We ran LDA on NiRu (P4/mmm) (on the lattice of NiCu) and found that its mean distance to the nearest neighbour is 2.439 Å and its mean distance from the Ru site to its 12 nearest neighbours is 2.453 Å.

When HfTi6C7 (R-3m) (-4.5% biaxial strain in the (0001) plane, other dimensions held) is calculated with PBE, the mean distance to the nearest neighbour is 2.120 Å, the shortest distance from Ti to its first shell of neighbours is 2.111 Å and the longest distance from Ti to its first shell of neighbours is 2.114 Å.

We ran PBE on Li3Al2 (R-3m, #166) (lattice parameters set to Li3In2 values) and found that its mean distance to the nearest neighbour is 2.866 Å and its mean distance from the Al site to its 14 nearest neighbours is 3.103 Å.

When Pt4SiGe3 (I4mm, #107) (lattice parameters set to Ni4SiGe3 values) is calculated with PBE, the mean distance to the nearest neighbour is 2.376 Å and the mean distance from the Pt site to its first shell of neighbours is 2.570 Å.

We ran PBEsol on Ca4PSbO (I4mm, #107) (biaxially strained by +1.6% in the (001) plane, cell otherwise fixed) and found that its mean distance to the nearest neighbour is 2.583 Å, its shortest distance from P to its first shell of neighbours is 2.876 Å and its longest distance from P to its first shell of neighbours is 3.290 Å.

When MnBi (P6_3/mmc, #194) (biaxially strained by -2.25% in the (11-20) plane, cell otherwise fixed) is calculated with LDA, the mean distance to the nearest neighbour is 2.700 Å, the shortest distance from Mn to its first shell of neighbours is 2.689 Å and the longest distance from Mn to its first shell of neighbours is 2.719 Å.

When BiOBr (Pnma, #62) (biaxially strained by +2.25% in the (001) plane, cell otherwise fixed) is calculated with r2SCAN, the mean distance to the nearest neighbour is 2.449 Å, the shortest distance from Bi to its first shell of neighbours is 2.142 Å and the longest distance from Bi to its first shell of neighbours is 2.272 Å.

We ran PBEsol on ScHf2Zr (Pmm2) (on the lattice of LuHf2Zr) and found that its mean distance to the nearest neighbour is 3.139 Å and its mean distance from the Sc site to its 12 nearest neighbours is 3.188 Å.

We ran PBE on Cu3VO4 (I-42m, #121) (uniaxially strained by +3% along [100], zero transverse strain) and found that its mean distance to the nearest neighbour is 1.890 Å, its shortest distance from V to its first shell of neighbours is 1.782 Å and its longest distance from V to its first shell of neighbours is 1.782 Å.

When NiCuAl (F-43m) (on the lattice of PtCuAl) is calculated with PBE, the mean distance to the nearest neighbour is 2.541 Å and the mean distance from the Ni site to its 8 nearest neighbours is 2.541 Å.

When YIr (Pm-3m) (on the lattice of LuIr) is calculated with r2SCAN, the mean distance to the nearest neighbour is 2.895 Å and the mean distance from the Y site to its 8 nearest neighbours is 2.895 Å.

We ran PBE on GeO2 (I-4m2, #119) (remark: doubtful) and found that its mean distance to the nearest neighbour is 1.757 Å and its mean distance from the Ge site to its 4 nearest neighbours is 1.759 Å.

We ran r2SCAN on As3N5 (Imm2) (on the lattice of P3N5) and found that its mean distance to the nearest neighbour is 1.766 Å and its mean distance from the As site to its first shell of neighbours is 1.784 Å.

When EuFe2PAs (I4mm, #107) (uniaxially strained by -2.4% along [100], zero transverse strain) is calculated with PBE, the mean distance to the nearest neighbour is 2.385 Å, the shortest distance from Eu to its first shell of neighbours is 3.101 Å and the longest distance from Eu to its first shell of neighbours is 3.882 Å.

When BaAg3Ga4 (P4/mmm, #123) (lattice parameters set to BaCu3Ga4 values) is calculated with PBE, the mean distance to the nearest neighbour is 2.673 Å and the mean distance from the Ag site to its first shell of neighbours is 2.588 Å.

When Hf3TiO8 (Amm2) (on the lattice of Hf3ZrO8) is calculated with PBEsol, the mean distance to the nearest neighbour is 2.008 Å and the mean distance from the Ti site to its 4 nearest neighbours is 1.971 Å.

When a 2D form of MnBr2 is calculated with PBE, the mean distance to the nearest neighbour is 2.704 Å, the height between the outermost atoms is 3.018 Å, the lattice constant a is 3.886 Å and the mean distance from the Mn site to its 4 nearest neighbours is 2.704 Å.

We ran PBE on a 2D form of Ge4Te3S (+0.8% in-plane biaxial strain) and found that its mean distance to the nearest neighbour is 2.582 Å, its height between the outermost atoms is 3.051 Å, its shortest distance from Ge to its first shell of neighbours is 2.405 Å and its longest distance from Ge to its first shell of neighbours is 3.211 Å.

We ran r2SCAN on Cd2SO (P4/mmm) (+1% biaxial strain in the (110) plane, other dimensions held) and found that its mean distance to the nearest neighbour is 2.542 Å, its shortest distance from O to its first shell of neighbours is 2.542 Å and its longest distance from O to its first shell of neighbours is 2.607 Å.

When BaCaF2Br2 (R3m, #160) (lattice parameters set to BaCaF2I2 values) is calculated with PBEsol, the mean distance to the nearest neighbour is 2.712 Å and the mean distance from the Br site to its first shell of neighbours is 3.425 Å.

When Sn2SSe (Pmn21) (+1% uniaxial strain along [001], other dimensions held) is calculated with rev-vdW-DF2, the mean distance to the nearest neighbour is 2.715 Å, the shortest distance from S to its first shell of neighbours is 2.640 Å and the longest distance from S to its first shell of neighbours is 2.711 Å.

When AgPt3 (Pm-3m) (on the lattice of AgAl3) is calculated with PBE, the mean distance to the nearest neighbour is 2.883 Å and the mean distance from the Pt site to its 12 nearest neighbours is 2.883 Å.

When PdS2 (Pbca, #61) (biaxially strained by -2.4% in the (001) plane, cell otherwise fixed) is calculated with PBE+D3(BJ), the mean distance to the nearest neighbour is 2.146 Å, the shortest distance from Pd to its first shell of neighbours is 2.303 Å and the longest distance from Pd to its first shell of neighbours is 2.319 Å.

When Ti2CN (Cmmm, #65) (strained +3.6% in shear between [001] and [100]) is calculated with r2SCAN, the mean distance to the nearest neighbour is 2.126 Å, the shortest distance from N to its first shell of neighbours is 2.129 Å and the longest distance from N to its first shell of neighbours is 2.173 Å.

When YGa2N3 (P3m1, #156) (lattice parameters set to InGa2N3 values) is calculated with PBE, the mean distance to the nearest neighbour is 1.997 Å and the mean distance from the Y site to its 4 nearest neighbours is 2.168 Å.

We ran r2SCAN on Ba3ZrTi2O9 (Pmm2, #25) (strained +2.25% in shear between [100] and [010]) (remark: doubtful: the cell may not be fully relaxed) and found that its mean distance to the nearest neighbour is 2.122 Å, its shortest distance from O to its first shell of neighbours is 1.830 Å and its longest distance from O to its first shell of neighbours is 2.139 Å.

When BaMgTe2O7 (Ama2, #40) (uniaxially strained by +3% along [100], zero transverse strain) is calculated with r2SCAN, the mean distance to the nearest neighbour is 2.002 Å, the shortest distance from O to its first shell of neighbours is 1.861 Å and the longest distance from O to its first shell of neighbours is 2.086 Å.

We ran r2SCAN+D3(BJ) on Mo3ReS4Te4 (Pm, #6) (biaxially strained by +2.4% in the (001) plane, cell otherwise fixed) and found that its mean distance to the nearest neighbour is 2.533 Å, its shortest distance from Re to its first shell of neighbours is 2.445 Å and its longest distance from Re to its first shell of neighbours is 2.937 Å.

When Zn2SSe (P-4m2, #115) (biaxially strained by +2.25% in the (001) plane, cell otherwise fixed) is calculated with r2SCAN, the mean distance to the nearest neighbour is 2.409 Å, the shortest distance from Se to its first shell of neighbours is 2.468 Å and the longest distance from Se to its first shell of neighbours is 2.468 Å.

When InAlPAs (P3m1, #156) (lattice parameters set to InGaPAs values) is calculated with PBE, the mean distance to the nearest neighbour is 2.496 Å and the mean distance from the Al site to its 4 nearest neighbours is 2.482 Å.

We ran PBE+D3(BJ) on MnCl2 (P4_2/nmc, #137) (lattice parameters set to ZnCl2 values) and found that its mean distance to the nearest neighbour is 2.344 Å and its mean distance from the Mn site to its 4 nearest neighbours is 2.344 Å.

We ran PBE on SnSi5Ge6 (P-4m2, #115) (strained +2.25% in shear between [110] and [001]) and found that its mean distance to the nearest neighbour is 2.448 Å, its shortest distance from Sn to its first shell of neighbours is 2.603 Å and its longest distance from Sn to its first shell of neighbours is 2.622 Å.